Computed values

crystal  space group  case  method  remark  result
(111)-oriented bixbyite Y2O3 with a hydroxylated surface (bridging OH: 3.1 nm⁻²)  -  gain peak (mostly the umbrella of CH3 bonded to Si; the lower in wavenumber of 2 such) in the infrared difference spectrum (after less before, reacting groups only, field normal to the surface, 20 cm-1 line width) of the step O-H* + SiMe3(NMe2) → O-SiMe3* + HNMe2, slab model with a cell area of 1.9 nm²  r2SCAN+rVV10  not checked against measurements; the product may have lower forms  infrared intensity gained (per cell, as that of one line of the same height) 13 km/mol
the gas-phase dissociative electron attachment e⁻ + MnCp(CO)2(OH2) → MnCp(CO)(OH2)⁻ (as loosely held pieces) + CO  -  -  B2GP-PLYP-D3(BJ)//ωB97X-D3(BJ)  not checked against measurements; the double hybrid and the other functionals disagree  thermochemical threshold energy at 0 K 1.95 eV
Ga2O3 in the amorphous phase  -  O atom (bonded to 3 Ga at 1.81 to 1.95 Å), quenched structure 6, no defects  r2SCAN meta-GGA  such values missed their lab check; a learned potential made the glass  quadrupole coupling C_Q of ¹⁷O 4.23 MHz; field-gradient asymmetry η 0.78
V_O near the a-ZrO2/a-Al2O3 interface  -  interface 1, depth 0.1 Å into a-Al2O3, CN(Al) = 2, CN(Zr) = 1  HSE06 hybrid DFT  one site in one model; includes a wider rearrangement of the stack; not converged with the cell's size; a lower structure may be missing; this method missed its lab check; includes rebonding  mass-weighted displacement ΔQ between the charge states (+2/0) 20.8 amu^½ Å
TiN (titanium nitride)  Fm-3m  close-packed B-type step (triangular microfacet) on the Ti-terminated (111) surface, unreconstructed, step height one layer, (331) vicinal with 6.0 Å terraces, most stable edge termination (PBEsol, chemical potentials midway between pure-element limits), minimum-coordination atom Ti with 3 neighbours, 0.67 extra N atoms per period beyond the crystal and its terraces  LDA on rescaled PBEsol geometries  such dipoles came out smaller than the few measured ones  step dipole moment per period (positive if it lowers the work function) 0.406 D
AlN (aluminum nitride)  -  osmium substituting for aluminum, charge -1, spin 1, about C3v symmetry, nucleus: Al with 4 N at 1.82 to 1.90 Å, 3.14 Å from the atom with the most spin, mean of 6 alike  PBEsol on HSE06 geometries  -  quadrupole coupling eQVzz/h of ²⁷Al -5.19 MHz; net spin on the atom (in its Voronoi cell) 0.032 electrons
amorphous In-Ga-Zn-O (In:Ga:Zn = 3:1:1)  -  In atom (bonded to 6 O at 2.09 to 2.50 Å), quenched structure 8, no defects  HSE06 on r2SCAN geometries  such values missed their lab check, which had only other elements; a learned potential made the glass  quadrupole coupling C_Q of ¹¹⁵In -252 MHz
Ni(dmap) adsorbed on Ni/Si-terminated NiSi(111) precovered with 13.0 Si per nm²  -  1.54 nm² cell, dmap: 1-dimethylamino-2-propoxide  rev-vdW-DF2  this method missed its lab check on clean surfaces; the surface itself rearranges; the search may have missed a lower arrangement of the layer; the clean surface's cell may differ in width  change in adsorption energy from the clean surface (positive if weaker) 0.18 eV
(101)-oriented alpha-cristobalite SiO2 with 4.9 Q3 Si-OH surface sites per nm²  -  band of the symmetric Si-Cl stretch of Cl bonded to Si (one mode per cell) at the reacting site after the step O-SiMe3* + Si2Cl6 → O-Si(SiCl3)Cl2* + SiMe3Cl (earlier: SiMe3(NMe2) binds at O-H and loses NMe2 as HNMe2; SiCl3 = trichlorosilyl), slab model with a cell area of 1.6 nm²  DFT (PBEsol)  not checked against measurements; the product may have lower forms; less sure, as it couples to atoms that were held; rough, from few k-points  infrared intensity (per cell, summed over both in-plane directions) 47 km/mol
clean rutile GeO2(110) slab  -  ordered monolayer of the thiol C4H10S (R-SH → RS* + H*, R = butyl, H* on a surface anion), packing density 4.2 molecules/nm², 3 per supercell  rev-vdW-DF2  sensitive to the slab's thickness; not every molecule is bonded to the surface; protons moved, so the layer isn't quite the equation's product  number of gauche bonds in the tails 0 per cell; mean number of bonds to the surface 0.67 per molecule; mean bond length from the molecule's S to the surface's Ge 2.29 Å
Si(100)-2×1 surface saturated with H–Si–Si–OH dimers, all oriented the same way within a row  -  O atom (in a molecule with no bond to the surface; bonded to C; accepting an H bond from O) of intact adsorbed EtCOOH, areal coverage of 0.85 per square nanometer  r2SCAN+rVV10  the surface is metastable, as it has a lower form; at best metastable, as a reacted form is lower  bond length O-C 1.22 Å; hydrogen-bond length from H to its acceptor (accepted from O) 1.71 Å; height above the adsorbate-free surface's top heavy atom 0.3 Å
4H-silicon carbide  -  iridium substituting for silicon, 4H polytype, charge -1, spin 1, on the hexagonal site of Si, about Cs symmetry, nucleus: C with 4 Si at 1.88 to 1.90 Å, 4.75 Å from the atom with the most spin  r2SCAN on HSE06 geometries  the ground state is unsure; in a test radical the isotropic part was over 25% off the all-electron value  isotropic ¹³C hyperfine coupling a 11.3 MHz; axial ¹³C hyperfine coupling b (A∥ = a + 2b) 1.06 MHz